Compound, Space group, Functional, Result
CaMgAg, "P-62m, hexagonal", r2SCAN, reflectance (450 nm) 70 %; reflectance (550 nm) 74 %; reflectance (633 nm) 82 %; reflectance (650 nm) 83 %
Hf2CuSi4, Cmcm, r2SCAN, mean Bader basin volume (Hf) 13.4 Å³; mean Bader basin volume (Cu) 12.2 Å³; mean Bader basin volume (Si) 17.4 Å³